crystal	functional	remark	E_ads at the step foot (vs. free atom, negative = bound) [eV]
single Ir adatom at a B-type step on Ir(111) with Ti in every other edge site	r2SCAN+rVV10	this method missed its lab check on metal adatoms; the adatom is metastable, as it's lower once it enters or rearranges the surface; the added element's arrangement is assumed	-6.684
single adatom of Ir at a step of type A (square microfacet) on Cu(111)	r2SCAN+rVV10	this method missed its lab check on metal adatoms; the adatom is metastable, as it's lower once it enters or rearranges the surface	-5.714
single Ru adatom at a square-microfaceted A step of Ru(0001) whose edge has Ag in every third site	r2SCAN+rVV10	this method missed its lab check on metal adatoms; the adatom is metastable, as it's lower once it enters or rearranges the surface; the slab's magnetism may be an artefact; the added element's arrangement is assumed	-6.378
Mo adatom at a close-packed step on Mo(110) with Si at alternate step-edge sites	RPBE	the same calculation in r2SCAN+rVV10 missed its lab check on metal adatoms; the adatom is metastable, as it's lower once it enters or rearranges the surface; the added element's arrangement is assumed	-4.959
Ag adatom at a close-packed W(110) step	PBEsol	the same calculation in r2SCAN+rVV10 missed its lab check on metal adatoms	-3.519
a single Co adatom at an A step (with a square microfacet) of Co(0001)	r2SCAN+rVV10	this method missed its lab check on metal adatoms	-4.560
lone Ag adatom at a B-type step edge on the Ag(111) surface	PBEsol	the same calculation in r2SCAN+rVV10 missed its lab check on metal adatoms	-2.880
lone Pt adatom at a B-type step edge on the Pt(111) surface	RPBE	the same calculation in r2SCAN+rVV10 missed its lab check on metal adatoms; the program warned about an electronic state	-4.355